Computed values

Ba9Ge4O in I4/m, no. 87 by HSE06 + spin-orbit coupling => thermopower S (undoped, T = 300 K) -442 uV/K, thermopower S (undoped, T = 600 K) -259 uV/K, thermopower S (undoped, T = 900 K) -196 uV/K
yavapaiite-type BaGe(PO4)2 in C2/m, no. 12, p-type conduction by HSE06 + spin-orbit coupling => S at carrier concentration 1e+18 cm⁻³ and T = 600 K 753 uV/K, S at carrier concentration 1e+19 cm⁻³ and T = 600 K 555 uV/K, S at carrier concentration 1e+20 cm⁻³ and T = 600 K 357 uV/K, S at carrier concentration 1e+21 cm⁻³ and T = 600 K 162 uV/K
D019 MoCo3 by DFT (r2SCAN) => vibrational free energy F_vib at T = 50 K 39 meV/atom, vibrational free energy F_vib at T = 100 K 37 meV/atom, vibrational free energy F_vib at T = 200 K 24 meV/atom, vibrational free energy F_vib at T = 298 K 2 meV/atom, vibrational free energy F_vib at T = 600 K -111 meV/atom, vibrational free energy F_vib at T = 1000 K -318 meV/atom
SrGaPO in P6_3mc, no. 186 by DFT (r2SCAN) => ordinary refractive index 2.659, refractive index nc (E ∥ c) 2.142
Hf3SiO8 in P-43m, no. 215 by DFT (r2SCAN) => ΔHf -3.56 eV atom⁻¹
Sr5Bi2Te2S6 in P-3m1, at 300 K by r2SCAN+rVV10 => median group velocity of heat-carrying phonons along the direction of lowest thermal conductivity 1.8 km/s, κ-weighted median phonon lifetime for transport along the least conductive direction 120 ps
BaZrN2 in P4/nmm, at 600 K by DFT (r2SCAN) => lattice thermal conductivity (kL) 2.5 W/(m K), isotopically pure lattice thermal conductivity 2.6 W/(m K), lattice thermal conductivity κL for 100 nm grains 2.2 W/(m K), phonon thermal diffusivity Dph 1.2 mm²/s, isochoric volumetric heat capacity 2.14 MJ/(m³ K), mode-heat-capacity-weighted average anharmonic linewidth as a percentage of frequency 4.8
K2Pd3S4 in Fddd, no. 70 by hybrid DFT (HSE06) => electronic dielectric constant 5.73, refractive index 2.39, optical birefringence 0.431, normal-incidence reflectivity from ε∞ 0.169, electronic polarizability αe 30.9 Å³ per formula unit
CrPSe2S2 in C2/m, no. 12, at 300 K by r2SCAN+rVV10 => phonon thermal conductivity along the a axis 12 W/(m K), lattice contribution to the b-axis thermal conductivity 8.6 W/(m K), κph ∥ c 1.7 W/(m K)
2H-silicon carbide in P6_3mc, no. 186, p-type conduction by HSE06 + spin-orbit coupling => peak relaxation-time-normalized power factor at 300 K 11 ×10¹⁰ W/(m K² s), peak relaxation-time-normalized power factor at 600 K 35 ×10¹⁰ W/(m K² s), peak relaxation-time-normalized power factor at 900 K 64 ×10¹⁰ W/(m K² s)
SrBiMnFeO6 in R3, no. 146 by r2SCAN+U => closest Mn–O contact distance 1.89 Å, closest Fe–O contact distance 1.99 Å, closest Bi–O contact distance 2.34 Å, closest Sr–O contact distance 2.52 Å
L21 Ni2HfGa by DFT (r2SCAN) => Drude plasma frequency 4.4 eV, rms Fermi velocity 0.39 ×10⁶ m/s, electronic density of states N(EF) for both spin directions 0.68 per eV per atom, electron–phonon mass-enhancement parameter λ 0.91, transport electron-phonon coupling constant 1.01, phonon energy at which the cumulative transport electron-phonon coupling reaches half its total 7.3 meV
BaLaAgTe2S in Cmcm, no. 63 by r2SCAN + spin-orbit coupling => Seebeck coefficient along a at zero doping and T = 600 K -49 uV/K, Seebeck coefficient along a at zero doping and T = 900 K -98 uV/K, thermoelectric power of the undoped crystal parallel to the b axis at 600 K 64 uV/K, thermoelectric power of the undoped crystal parallel to the b axis at 900 K 34 uV/K, Sc (undoped, 600 K) -840 uV/K, Sc (undoped, 900 K) -508 uV/K
RuSbP in Pmn2_1, no. 31 by HSE06 + spin-orbit coupling => thermopower S (undoped, T = 300 K) -6 uV/K, thermopower S (undoped, T = 600 K) -11 uV/K, thermopower S (undoped, T = 900 K) -2 uV/K
strontium hexahydroxocuprate(II) (Sr2Cu(OH)6) in P2_1/c, no. 14 by DFT (r2SCAN) (remark: without LO-TO splitting) => highest-frequency Γ mode without LO–TO splitting 3689 cm⁻¹
wollastonite (CaSiO3) in P-1 by DFT (r2SCAN) => first moment of the normalized calcium partial phonon density of states 227 cm⁻¹, first moment of the normalized silicon partial phonon density of states 593 cm⁻¹, first moment of the normalized oxygen partial phonon density of states 490 cm⁻¹